r²SCAN run on MgGa16Sn8O40 (Pm), no spin finished: volume = 11.8 Å³ per atom